Simulation summary

amorphous SiO2, one Xe atom, at one cell's bottleneck, in a ring of 9 Si and 9 O atoms, centred 2.21 Å from the nearest atom of the undisturbed glass, closest contact Xe to O 2.81 Å / rev-vdW-DF2 on r²SCAN+rVV10 geometries (remark: not checked against measurements; a learned potential made the glass) / barrier to permeation (highest point of the easiest path through the glass, relative to the free gas) 2.47 eV / barrier to diffusion (highest point of the easiest path through the glass, relative to the lowest site) 2.90 eV